wurtzite AlN in P63mc, carbon on the nitrogen site paired with beryllium on the aluminum site, charge -1, spin 1/2, about C3v symmetry, nucleus: N with 1 Be at 1.77 Å and 3 Al at 1.88 to 1.89 Å, 3.09 Å from the atom with the most spin, mean of 3 alike
functional: r2SCAN on HSE06 geometries
C_Q(¹⁴N): -0.27 MHz
local spin population from Voronoi analysis: 0.034 electrons